* the reaction Ru(CH2CHCHCH2)(PhEt)* → Ru(CH2CHCHCH2)* + PhEt* on Ru(0001) precovered with 0.6 PhEt per nm², 1.59 nm² cell, PhEt: ethylbenzene: rev-vdW-DF2 ruthenium-carbon distance in the activated complex (bond being broken) 2.55 angstrom, abs(ν_imag) at the TS, rigid slab 89 cm-1, net charge on the adsorbate at the saddle point (Bader partitioning) -0.50 e, zero-point vibrational energy correction to the forward reaction barrier -0.03 eV